Calculated properties

Within harmonic transition-state theory on RPBE//rev-vdW-DF2, SiH2* → SiH* + H* on Mo(110) is found to have a 200 °C forward rate constant, log10(k/s⁻¹) of 11.4, a 300 °C forward rate constant, log10(k/s⁻¹) of 11.7, a 400 °C forward rate constant, log10(k/s⁻¹) of 11.8 and a common logarithm of the rate constant of the back reaction in s⁻¹ per site, at 300 °C and unit coverages of 8.8.
Within HSE06 (partly with r2SCAN force constants) + T-matrix and Boltzmann transport, Na on C's site in 3C-SiC (F-43m) (charge +3, Na relaxed off the site, no free-carrier scattering, 1e20 defects/cm³, 300 K, relaxation-time approximation) (remark: the same calculation in r2SCAN missed its lab check on dopants that give free carriers; the defect's scattering is probably a little low; from a small supercell, whose images affect the defect strongly; rough, as an atom is too loosely held to be harmonic) is found to have a phonon frequency at 50% cumulative lattice thermal conductivity of 6.1 THz and a phonon mean free path Λ corresponding to a normalized cumulative thermal conductivity of 50% of 93 nm.
Within DD-RSH-CAM, interstitial Ru in cubic In2O3 (remark: a lower state may be missing; a further charge may be stable; this method missed its lab check) is found to have a lowest charge state that is stable of 0.00 e.
Within TASK, a stack of SiO2 on 4H-SiC(1-100) (interface 1) (remark: one small model of the interface; the same calculation in HSE06 missed its lab check) is found to have a valence band offset (VBM of 4H-SiC less that of amorphous SiO2) of 1.96 eV and a conduction band offset (CBM of amorphous SiO2 less that of 4H-SiC) of 3.58 eV.
Within ωB97X-D3(BJ), gaseous PdCp⁺ (triplet, cation of: (cyclopentadienyl)palladium) is found to have a Hirshfeld charge of the palladium atom of 0.76 e, a net Hirshfeld charge on the C₅H₅ ligand of 0.24 e, a Hirshfeld atomic spin population of palladium of 0.96 and a Hirshfeld spin population ρ_s(Cp) of 1.04.
Within r2SCAN+rVV10, Si2Cl6 on hydroxyl-covered wurtzite ZnO (10-10) with μ1-OH, bridging OH and H2O densities of 3.0, 3.0 and 3.0 nm⁻², respectively (coverage 0.75 per nm², reacted: split into Si2Cl5 (on O) and Cl (unbound), 1 Si-Cl bond opened) (remark: not checked against measurements; other products may be lower) is found to have a reactive adsorption energy from the gas (negative if exothermic) of -2.06 eV.
Within LC-ωPBE, a Si dangling bond (backed by two Si and one O) near the interface of SiO2 on Si(001) (1.2 Å into the Si from interface 1, total charge 0, reaction: Si• + NH3 → Si-NH2 + H) (remark: one path at one site in one model; the released atom ends up bonded, not free; an end point may not be fully relaxed; more than one step, with one saddle converged; not checked against measurements) is found to have a relative energy of the transition state (zero: separated neutral dangling bond and NH3 gas molecule) of 0.50 eV.
yttrium nickel silicide (YNi4Si) (Cmmm) (r2SCAN structure, axes c < a < b) was studied in LAK, where its ρλ along the a axis at constant λ equals 15.2 ×10⁻¹⁶ Ω m², its ρλ along the b axis at constant λ equals 9.51 ×10⁻¹⁶ Ω m², its c-axis ρ₀λ figure of merit in the constant-mean-free-path approximation equals 10.6 ×10⁻¹⁶ Ω m² and its resistivity scaling figure of merit ρλ (constant-λ approximation, from orientation-averaged σ) equals 11.3 ×10⁻¹⁶ Ω m².
Within DFT (r2SCAN), an O atom (bonded to 1 In and 2 Ga; 2.55 Å from the defect) at an O vacancy holding two H (charge +2; as one H on metal and a hydroxyl; the missing O was bonded to 1 In and 3 Ga; nearest metals Ga at 1.9 Å, Ga at 2.2 Å, Ga at 2.3 Å, In at 2.5 Å and Ga at 3.6 Å) in indium gallium oxide (amorphous, 1 In per 5 Ga) (remark: not checked against measurements; a learned potential made the glass; without the cell's charged background, about 0.2 eV higher per unit of positive charge; with the core hole its sign may differ) is found to have an initial-state O 1s binding energy relative to the average for oxygen in the defect-free film of 0.14 eV and an initial-state ΔBE(O 1s) vs. the same atom without the defect of 0.17 eV.
Within LAK, N_i in a supercell of m-HfO2(010) between Pt(111) electrode slabs (1.2 Å from the electrode's outer plane at interface 1, 9.4×10¹³ per cm²) (remark: one site in one model; run without spin; not checked against measurements) is found to have an E_f at the electrode's E_F (N2 molecule reference) of 0.58 eV.
The reaction N-[C4H8O]* + Hf(NEtMe)4 → N-Hf(NEtMe)3* + [C4H8O]NEtMe* (Hf(NEtMe)4 = tetrakis(ethylmethylamido)hafnium) at a full inhibitor layer of butanal (bound by butanal → C4H8O*; 0.9 per nm²) on amorphous Si3N4 with 4.3 NH2 and 4.3 NH per 100 Å² of surface (1.16 nm² cell) was studied in optB88-vdW//r2SCAN+rVV10 (remark: not checked against measurements; its edge-sharing tetrahedra may be unusually reactive; one patch of a glass that a learned potential made; the slab has a lower form), where its reaction energy to the adsorbed products, relative to the separated reactants equals -0.49 eV.
An O atom (neighbours Zn at 2.09 Å (which has 4 O), In at 2.28 Å (6 O), In at 2.30 Å (6 O), In at 2.40 Å (5 O), In at 2.46 Å (5 O); H at 2.10 Å; 2.1 Å from the defect) with the most spin in its sphere at interstitial H (charge 0; as H on metal; nearest metals Zn at 1.8 Å, In at 2.2 Å, In at 3.0 Å, Zn at 3.1 Å and Zn at 3.3 Å) in low-density a-InGaZnO4 (ρ = 5.53 g/cm³) was studied in DFT (r2SCAN) (remark: a learned potential made the glass; the structure isn't a minimum in HSE06; this form is never the stable one in HSE06), where its ¹⁷O isotropic hfcc equals -77.0 MHz, its smallest-magnitude principal value of the ¹⁷O hyperfine tensor equals -29.0 MHz, its ¹⁷O hyperfine principal value (intermediate in magnitude) equals -30.0 MHz and its ¹⁷O hyperfine coupling A_zz (largest-magnitude principal value) equals -171 MHz.
Within HSE06-D3//r2SCAN+rVV10, SiI4 on an a-Al2O3 surface with an OH density of 7.2 nm⁻² (coverage 0.90 per nm², reacted: split into SiI3 (on O) and I (unbound), 1 I-Si bond opened) (remark: not checked against measurements; one small patch, and a learned potential made the glass; the surface is metastable, as it has a lower form; other products may be lower) is found to have a reactive adsorption energy from the gas (negative if exothermic) of -2.06 eV.
O2* → 2 O* on CH2CHCH2-precovered Rh(111) (3.0 CH2CHCH2/nm²) (1.01 nm² cell) was studied in harmonic transition-state theory on RPBE//rev-vdW-DF2 (remark: any barrier to entering the layer is left out), where its base-10 logarithm of the reaction probability per incident gas molecule at 300 °C, if not blocked by the layer equals 0.0.
Within DFT (r2SCAN), 3C-SiC (space group F-43m) doped with 3.0×10²¹ cm⁻³ Bi occupying 6.25% of the Si sites (periodic array of neutral dopants, at the undoped r2SCAN lattice) (remark: the same calculation in HSE06 missed its lab check) is found to have an optical effective mass change with SOC relative to the value without SOC (undoped host, rigid bands, equal electron count) of 0.0 %.
wurtzite Al0.75Sc0.25N co-doped with Zn (8.33% of cation sites) and Zr (8.33% of cation sites) (stress-free, one quasi-random Al28Sc12Zr4Zn4N48 cell) was studied in r2SCAN+rVV10, where its average Born effective charge of Al perpendicular to the c axis equals 2.65 e, its mean transverse (Born) effective charge Z*_T of Al for displacement and polarization along c equals 2.78 e, its average Born effective charge of Zr perpendicular to the c axis equals 3.85 e, its mean transverse (Born) effective charge Z*_T of Zr for displacement and polarization along c equals 4.33 e, its average Born effective charge of Sc perpendicular to the c axis equals 3.05 e and its mean transverse (Born) effective charge Z*_T of Sc for displacement and polarization along c equals 3.34 e.